Computed values

compound; symmetry; system; method; remark; result
low-density amorphous structure of InGaZnO4 at 5.53 grams per cubic centimetre; -; "In atom (neighbours O at 2.05, 2.09, 2.11, 2.15 and 2.49 Å; nearest metal Ga at 3.04 Å; 3.69 Å from the defect) at an O vacancy holding one H (charge 0; as H on metal; the missing O was bonded to 2 In and 1 Zn; nearest metals Zn at 1.9 Å, In at 2.2 Å, In at 2.2 Å, In at 3.2 Å and Zn at 3.2 Å)"; HSE06 on r2SCAN geometries; "a learned potential made the glass; it may ionize in a larger cell; this form is never the stable one in HSE06"; "net s spin on the atom (in its PAW sphere) 0.002 electrons; net p spin on the atom (in its PAW sphere) 0.001 electrons; net d spin on the atom (in its PAW sphere) 0.000 electrons"
interstitial Cl in amorphous In-Ga-Zn oxide (In:Ga:Zn = 2:2:1); -; at a site where it rests at charge -1 as a chloride ion, with Cl bonded to Ga at 2.48 Å, In at 2.61 Å, In at 2.95 Å, Fermi level at the conduction band minimum, against ½Cl2; DD-PBE0; "a learned potential made the glass; not checked against measurements; one site in one model"; formation energy (charge -1) -0.79 eV
elementary step MoO2Br2* → MoOBr2* + O* on Br-covered Mo(110) with 3.6 preadsorbed Br atoms per nm²; -; supercell area of 1.12 nm²; harmonic transition-state theory on optB88-vdW//rev-vdW-DF2; "the same calculation in rev-vdW-DF2 missed its lab check on clean surfaces' barriers; the layer rearranges into a higher form than its reference, and a lower one may exist; it may split as it lands; may be too fast, as any rise to the separated fragments isn't counted"; "log10 of the forward rate constant in s⁻¹ (200 °C) 6.1; log10 of the forward rate constant in s⁻¹ (300 °C) 7.3; log10 of the forward rate constant in s⁻¹ (400 °C) 8.1"
hydroxylated monoclinic HfO2(001), with 7.6 bridging OH per nm²; -; reaction O-H* + ZrCl4 → O-ZrCl3* + HCl (first ligand exchange), cell area 1.06 nm²; HSE06-D3(BJ)//r2SCAN+rVV10; -; lowest unoccupied level of the slab (after the step, with any gaseous product gone, relative to vacuum) -2.97 eV
amorphous Al2O3 with 7.2 OH per 100 Å² of surface; -; "reaction [C6H6N]* + Ru(tmm)(CO)3 → [C6H6N]Ru(tmm)(CO)2* + CO (Ru(tmm)(CO)3 = tricarbonyl(trimethylenemethane)ruthenium) at a full inhibitor layer of aniline (bound by aniline + OH* → C6H6N* + H2O; 4.5 per nm²), less one molecule per cell,, surface cell area 1.11 nm²"; rev-vdW-DF2//r2SCAN+rVV10; "not checked against measurements; one patch of a glass that a learned potential made; the slab has a lower form"; "reaction energy (from the separated reactants to the adsorbed products) 1.14 eV; reaction energy (from the separated reactants to the separated products) 1.26 eV"
reaction Mo((CH3)3CN)2(N(CH3)2)2* → Mo((CH3)3CN)2(CH3NCH2)(N(CH3)2)* + H* on Si-terminated tetragonal MoSi2(112); -; -; optB88-vdW//rev-vdW-DF2; this method puts whole depositions too far uphill; reaction energy (each species adsorbed separately) 0.07 eV
perovskite SrZrO3; -; (111) film at -2% biaxial strain, space group P21/c, pseudocubic axes a ≤ b ≤ c, single domain at 0 K and fixed strain; PBEsol; not checked against measurements; "mean static permittivity 32.1; static permittivity normal to the film 36.1; static permittivity along a 33.0; static permittivity along b 31.6; static permittivity along c 31.6"
In-Ga-Zn oxide (amorphous, 2:1:1 metal atomic ratio); -; O atom (bonded to 2 In and 1 Ga at 1.87 to 2.10 Å), defect-free quenched configuration #6; r²SCAN; "such values missed their lab check; a learned potential made the glass"; "quadrupole coupling C_Q of ¹⁷O 4.75 MHz; field-gradient asymmetry η 0.49"
diamond cubic Si; Fd-3m; Sb on Si's site next to a vacancy of Si, charge -2, spin 1/2, about D3d symmetry, nucleus: Sb with 6 Si at 2.82 to 2.83 Å, part of the defect, 2.82 Å from the atom with the most spin; HSE06; "probably depends on the cell's size; sensitive to the k-mesh"; "quadrupole coupling eQVzz/h of ¹²¹Sb -150 MHz; field-gradient asymmetry η 0.00; net spin on the atom (in its Voronoi cell) 0.071 electrons; net s spin on the atom (in its PAW sphere) 0.118 electrons; net p spin on the atom (in its PAW sphere) -0.017 electrons"
bare Cu(111) as against amorphous SiO2 with 4.1 × 10¹⁴ OH/cm²; -; "initial uptake of (cyclopentadienyl)tris(dimethylamido)hafnium after the inhibitor aniline (100 Pa; a full layer wherever it stays), precursor pressure at the surface 10 Pa"; transition-state theory on optB88-vdW//r2SCAN+rVV10 (no better than guessing on published processes); "r2SCAN+rVV10 missed its lab check on sticking probabilities; first steps on ideal surfaces, not a film's selectivity; one patch of a glass that a learned potential made; the slab has a lower form; this approach missed its lab check on selectivity; uptake on Cu(111) is rough"; "log10 of the uptake rate on Cu(111) over that on SiO2 (150 °C) -0.1; log10 of the uptake rate on Cu(111) over that on SiO2 (250 °C) -0.8; log10 of the uptake rate on Cu(111) over that on SiO2 (350 °C) -1.6"
gaseous HfCl2(OH); -; name: dichloro(hydroxo)hafnium; r2SCAN-D4//ωB97X-D3(BJ); not checked against measurements; "vertical ionization energy 7.69 eV; adiabatic ionization energy 7.36 eV; vertical electron affinity 0.75 eV; adiabatic electron affinity 0.88 eV; anion vertical detachment energy 1.16 eV"
polar orthorhombic (Pca21) Hf0.5Zr0.5O2 with Mo on 12.5% of the cation sites and compensating vacancies on 6.25% of the cation sites; -; stress-free, one quasi-random Zr14Hf12Mo4O64 cell, single domain, axis 1 the long one and 3 along the polarization as counted from fluorite; PBEsol; not checked against measurements; "elastic constant C11 196 GPa; elastic constant C22 277 GPa; elastic constant C33 276 GPa; elastic constant C23 107 GPa; elastic constant C13 61 GPa; elastic constant C12 96 GPa"
gas-phase dissociation CrO2HEt → Cr(O)HEt + O; -; -; ωB97M-V//ωB97X-D3(BJ); "not checked against measurements; unsure, as CCSD(T) disagrees; the double hybrid and the other functionals disagree"; bond dissociation energy at 0 K 4.76 eV
reaction Al(CH3)(Cp)* → Al(Cp)* + CH3* on Al/Sc-terminated Al3Sc(111); -; -; optB88-vdW//rev-vdW-DF2; the same calculation in rev-vdW-DF2 missed its lab check; activation barrier from the adsorbed reactant 0.73 eV
amorphous SiO2 with 4.1 OH per 100 Å² of surface; -; "reaction C8H11O3Si* + H* → C8H12O3Si at a full inhibitor layer of trimethoxy(phenyl)silane (bound by SiPh(OMe)3 + H* → SiC8H11O2* + CH4O; 2.1 per nm²), surface cell area 1.45 nm²"; transition-state theory on HSE06-D3(BJ)//r2SCAN+rVV10; "r2SCAN+rVV10 missed its lab check on layers' densities and losses; one patch of a glass that a learned potential made; the reference surface relaxed to a lower form; the slab has a lower form; with estimated vibrations"; log10 of the rate constant of the forward reaction in s⁻¹ (250 °C) -3.9
gaseous Ru(CO)3(py)⁻; -; doublet, anion of: tricarbonyl(pyridine)ruthenium; ωB97X-D3(BJ); -; largest C-Ru-N angle 163 degrees